[r²SCAN+rVV10] ferroelectric Pca2_1 Hf0.5Zr0.5O2(001) film sandwiched between Ti-terminated TiN(111) electrodes under short-circuit conditions, 8 cation planes thick, ordered alloy, rock-salt TiN strained to fit the film, abrupt single-domain model, polarization counted from cubic fluorite, with Ta in place of all the outermost cations and 1/2 O added for each outermost cation at its top interface, polarized toward the top interface (remark: not checked against measurements): out-of-plane zero-field polarization of the structure in the film's middle (counted from cubic fluorite) = 56.4 μC/cm², electric displacement field in the film's middle = 57.0 μC/cm², out-of-plane strain in the film's middle (relative to the bulk at the same in-plane lattice) = -0.2 %, mean out-of-plane polar cation-anion offset in the bulk = 0.29 Å
[r²SCAN+rVV10] parallel-plate capacitor of wurtzite-type Al0.67Sc0.33N(0001) with both Mo(110) plates grounded, 8 cation planes thick, ordered alloy with zigzag chains of the rarer cation, at +2% biaxial strain, bcc Mo strained to fit the film, abrupt single-domain model (remark: not checked against measurements; the electrode is strained by up to 5.7%): out-of-plane zero-field polarization of the structure in the film's middle (counted from the layered hexagonal structure) = 94.0 μC/cm², electric displacement field in the film's middle = 94.8 μC/cm², out-of-plane strain in the film's middle (relative to the bulk at the same in-plane lattice) = 0.4 %
[r²SCAN+rVV10] shorted thin-film capacitor of wurtzite-structured Al0.86B0.14N(0001) with N-terminated TiN(111) as top and bottom electrodes, single-domain film 8 cation planes thick, less abundant cation ordered in zigzag chains, TiN in the rock-salt structure strained to match the film (remark: not checked against measurements; an electrode reconstructed; an interface reacted): out-of-plane zero-field polarization of the structure in the film's middle (counted from the layered hexagonal structure) = 138.3 μC/cm², electric displacement field in the film's middle = 138.3 μC/cm², out-of-plane strain in the film's middle (relative to the bulk at the same in-plane lattice) = 0.1 %
[r²SCAN+rVV10] ferroelectric orthorhombic (Pca2_1) Hf0.5Zr0.5O2(001) sandwiched between TiC(110) electrodes under short-circuit conditions, 8 cation planes thick, ordered alloy, rock-salt TiC strained to fit the film, single domain, polarization counted from cubic fluorite (remark: not checked against measurements; an electrode reconstructed; an interface reacted): out-of-plane zero-field polarization of the structure in the film's middle (counted from cubic fluorite) = 48.2 μC/cm², electric displacement field in the film's middle = 46.8 μC/cm², out-of-plane strain in the film's middle (relative to the bulk at the same in-plane lattice) = 0.2 %
[r²SCAN+rVV10] a shorted capacitor of polar (Pca21) Hf0.5Zr0.5O2 (001) between W(110) electrodes, 8 cation planes thick, ordered alloy, bcc W strained to fit the film, abrupt single-domain model, polarization counted from cubic fluorite, with Mo in place of all the outermost cations and 1 O added for each outermost cation at its top interface, polarized toward the top interface (remark: not checked against measurements): out-of-plane zero-field polarization of the structure in the film's middle (counted from cubic fluorite) = 60.2 μC/cm², electric displacement field in the film's middle = 61.9 μC/cm², out-of-plane strain in the film's middle (relative to the bulk at the same in-plane lattice) = -0.3 %, mean out-of-plane polar cation-anion offset in the bulk = 0.29 Å
[r²SCAN+rVV10] ferroelectric orthorhombic (Pca2_1) Hf0.5Zr0.5O2(111) sandwiched between short-circuited Pt(111) electrodes, 6 cation planes thick, ordered alloy, fcc Pt strained to fit the film, abrupt single-domain model, polarization counted from cubic fluorite, with 1 O removed for each outermost cation at its top interface, polarized away from the top interface (remark: not checked against measurements): out-of-plane zero-field polarization of the structure in the film's middle (counted from cubic fluorite) = 39.7 μC/cm², electric displacement field in the film's middle = 42.1 μC/cm², out-of-plane strain in the film's middle (relative to the bulk at the same in-plane lattice) = -0.2 %, mean out-of-plane polar cation-anion offset in the bulk = 0.17 Å
[r²SCAN+rVV10] ferroelectric Pca2_1 ZrO2(001) film sandwiched between Ti-terminated TiN(111) electrodes under short-circuit conditions, 8 cation planes thick, rock-salt TiN strained to fit the film, abrupt single-domain model, polarization counted from cubic fluorite, with 1 O removed for each outermost cation at its top interface, polarized toward the top interface (remark: not checked against measurements; a band edge is near the Fermi level in r2SCAN+rVV10, so carriers may spill into the film; the film became distorted at an interface): out-of-plane zero-field polarization of the structure in the film's middle (counted from cubic fluorite) = 44.6 μC/cm², electric displacement field in the film's middle = 42.7 μC/cm²
[r²SCAN+rVV10] a shorted capacitor of polar (Pca21) Hf0.5Zr0.5O2 (111) between Rh(111) electrodes, 6 cation planes thick, ordered alloy, fcc Rh strained to fit the film, abrupt single-domain model, polarization counted from cubic fluorite, with 1 O removed for each outermost cation at its top interface, polarized toward the top interface (remark: not checked against measurements): out-of-plane zero-field polarization of the structure in the film's middle (counted from cubic fluorite) = 25.0 μC/cm², electric displacement field in the film's middle = 23.2 μC/cm², out-of-plane strain in the film's middle (relative to the bulk at the same in-plane lattice) = 0.3 %, mean out-of-plane polar cation-anion offset in the bulk = 0.17 Å